First-principles data

compound & case & method & remark & shortest bond length W-W [Å] & longest bond length W-W [Å] & bond length W-C (to the adsorbate) [Å] & bond length W-Ni (to the adsorbate) [Å] \\
\hline
adsorbate-free W(110) & surface W atom (bonded to 10 W, and to C and Ni of the adsorbate; level with the adsorbate-free surface's top heavy atom; one of 2 alike) beside the adsorbed product of the step Ni(CO)4 → Ni(CO)3* + CO*, coverage 0.88 per nm² & r²SCAN+rVV10 & the product may have lower forms & 2.70 & 3.19 & 2.09 & 2.61 \\